Calculated properties

r²SCAN predicts that orthorhombic HfZnMgO4 (space group Imma) has an average vibrational frequency of the magnesium atoms of 333 cm-1, an average vibrational frequency of the zinc atoms of 174 cm-1, an average vibrational frequency of the hafnium atoms of 159 cm-1 and an average vibrational frequency of the oxygen atoms of 451 cm-1.